rev-vdW-DF2 gives adsorbed CHOH splitting into adsorbed CH and OH on the C54-TiSi$_2$(131) slab (Si/Ti-terminated, axes a < b < c) (remark: this method missed its lab check) a forward activation barrier from the adsorbed reactant of 0.20 eV.